DFT results

Formula	Space group	Case	Theory	Result	lab value
intermetallic TaAu₅	P6̄2m, #189	-	vdW-DF-cx	density of electronic states g(E) within roughly 0.2 eV on either side of the Fermi level 0.380 states/eV per atom	-
intermetallic Cd₇Sn₂	P3̄1m, #162	on the lattice of In7Sn2	DFT (PBEsol)	density of electronic states g(E) within roughly 0.2 eV on either side of the Fermi level 0.442 states/eV per atom	-
intermetallic MgSc₂Sn₂	P4/mbm, #127	on the lattice of MgSc2Ge2	DFT (PBEsol)	density of electronic states g(E) within roughly 0.2 eV on either side of the Fermi level 0.412 states/eV per atom	-
intermetallic Ti₃Ru	Fm3̄m, #225	at 5 GPa	DFT (r2SCAN)	density of electronic states g(E) within roughly 0.2 eV on either side of the Fermi level 0.710 states/eV per atom; ⟨v_F⟩ 4.178 10⁵ m/s; spin polarisation in the vicinity of the Fermi level -0.13 %; maximum atom-resolved spin moment 1.228 μB	-
intermetallic CoNi₃	P4/nmm, #129	-	optB88-vdW	density of electronic states g(E) within roughly 0.2 eV on either side of the Fermi level 1.377 states/eV per atom; spin polarisation in the vicinity of the Fermi level -76.24 %; maximum atom-resolved spin moment 1.600 μB	CoNi3 (Fm-3m): ordered moment 1.9 μB (for Co, neutron diffraction)
intermetallic WNi₄Al₃	I4/mmm, #139	-	DFT (PBEsol)	density of electronic states g(E) within roughly 0.2 eV on either side of the Fermi level 0.525 states/eV per atom; Voigt–Reuss–Hill shear modulus 59.28 GPa; Hill-averaged Young's modulus 160.9 GPa; stiffness matrix element C11 332.4 GPa; stiffness matrix element C12 62.05 GPa; stiffness matrix element C13 161.4 GPa	-
CuSiS2Se	C2/m	+3.6% biaxial strain in the (001) plane	DFT-LDA	density of electronic states g(E) within roughly 0.2 eV on either side of the Fermi level 0.625 states/eV per atom	-
PdAu2Zn5	I4/mmm	at 12 GPa	optB86b-vdW	density of electronic states g(E) within roughly 0.2 eV on either side of the Fermi level 0.209 states/eV per atom	-
intermetallic FeCoPd₆	P4/mmm, #123	at 2.5 GPa	DFT (PBEsol)	density of electronic states g(E) within roughly 0.2 eV on either side of the Fermi level 1.299 states/eV per atom; spin polarisation in the vicinity of the Fermi level -61.31 %; maximum atom-resolved spin moment 3.257 μB	-
intermetallic Ba₄PtAu	C2/m, #12	-	DFT (PBEsol)	density of electronic states g(E) within roughly 0.2 eV on either side of the Fermi level 0.690 states/eV per atom	-
Zr₆CBi	R3̄, #148	on the lattice of Zr6CSb	DFT-LDA	density of electronic states g(E) within roughly 0.2 eV on either side of the Fermi level 0.780 states/eV per atom	-
intermetallic AuIn₂	Fm3̄m, #225	+1.5% uniaxial strain along [111], other dimensions held	WC	density of electronic states g(E) within roughly 0.2 eV on either side of the Fermi level 0.347 states/eV per atom; ⟨v_F⟩ 11.54 10⁵ m/s	-
intermetallic LaGa₂	P6/mmm, #191	-1.2% biaxial strain in the (11-20) plane	DFT (PBEsol)	density of electronic states g(E) within roughly 0.2 eV on either side of the Fermi level 0.584 states/eV per atom; ⟨v_F⟩ 4.397 10⁵ m/s; ΔE vs. the undeformed cell 3.386 meV/atom; mean biaxial stress (tension positive) -1.934 GPa	-
BaYSb (barium yttrium antimonide)	I4/mmm, #139	on the lattice of BaYBi	GAM	density of electronic states g(E) within roughly 0.2 eV on either side of the Fermi level 1.381 states/eV per atom	-
Zr₄N₃ (zirconium nitride)	C2/m, #12	-	BEEF-vdW	density of electronic states g(E) within roughly 0.2 eV on either side of the Fermi level 0.383 states/eV per atom	-
PdCoNiAuIn₆	Pm, #6	+3% biaxial strain in the (001) plane, other dimensions held	DFT (r2SCAN)	density of electronic states g(E) within roughly 0.2 eV on either side of the Fermi level 0.351 states/eV per atom; mean biaxial stress (tension positive) 6.019 GPa	-